Calculated properties

a-HfO2 with a surface OH coverage of 6.7 per nm², HfI4 adsorbed on a full inhibitor layer of bis(dimethylamino)dimethylsilane (bound by SiMe2(NMe2)2 + H* → SiC4H12N* + C2H7N; 1.7 per nm²), less one molecule per cell,, in-plane cell area 1.19 nm² | r²SCAN+rVV10 (remark: one patch of a glass that a learned potential made) | shortest distance from the molecule's Hf to the surface's O: 2.18 Å | height of the precursor's Hf above the undisturbed layer's top heavy atom: -1.8 Å | net Bader charge of the adsorbed molecule: 0.00 e